DFT results

* gaseous MnCp(C2Me2)(CO)⁺, doublet, cation of: (2-butyne)(carbonyl)(cyclopentadienyl)manganese: PBE0-D3(BJ)//ωB97X-D3(BJ) (remark: a ground state's spin is unsure) electronic spin-state splitting E(S=5/2) − E(S=1/2) 0.01 eV, E$_{el}$(quartet) − E$_{el}$(doublet) -0.02 eV